{"formula": "cubic CaCl2", "sg": "Fm-3m", "case": "+3.38% [110]/[001] shear strain", "xc": "PW91", "elastic strain energy [meV atom⁻¹]": 0.488, "τ [GPa]": 0.178}
{"formula": "LiBaBi", "sg": "P-62m", "xc": "PBE+D3", "hole effective mass (harmonic mean over directions) [m_0]": 0.137}